DFT results

PBE+SOC predicts that L12 AgAu3 (space group Pm-3m) (+0.5% biaxial strain in the (001) plane) has a density of states within about 0.2 eV of the Fermi level of 0.279 states/eV per atom, a mean Fermi velocity of 9.296 10⁵ m/s, an energy relative to the unstrained cell of 0.335 meV/atom and a mean in-plane stress, positive in tension of 0.527 GPa.
DFT-PBE predicts that TiRu (space group P-6m2) has a density of states within about 0.2 eV of the Fermi level of 0.973 states/eV per atom and a mean Fermi velocity of 3.815 10⁵ m/s.
DFT-PBE predicts that MnPdTi2O6 (space group R3) (remark: doubtful) has a density of states within about 0.2 eV of the Fermi level of 0.839 states/eV per atom and a spin polarisation near the Fermi level of 12.85 %.
DFT-PBEsol gives Zr2AlC MAX phase ((0001) in-plane biaxial strain of -1%) a density of states within about 0.2 eV of the Fermi level of 0.344 states/eV per atom, an energy relative to the unstrained cell of 3.277 meV/atom and a mean in-plane stress, positive in tension of -3.093 GPa.
DFT-r2SCAN predicts that PbSi4C2Ge3 (space group R3m) has a density of states within about 0.2 eV of the Fermi level of 0.219 states/eV per atom.
DFT-PBEsol predicts that Cs2LiAsI6 (space group P4/mmm) has a density of states within about 0.2 eV of the Fermi level of 0.347 states/eV per atom.
DFT (LDA) gives VMo3N4 (space group P2/m) (lattice parameters set to NbMo3N4 values) a density of states within about 0.2 eV of the Fermi level of 0.551 states/eV per atom.
DFT-PBE gives WMo4As3P2 (space group Cm) a density of states within about 0.2 eV of the Fermi level of 0.450 states/eV per atom.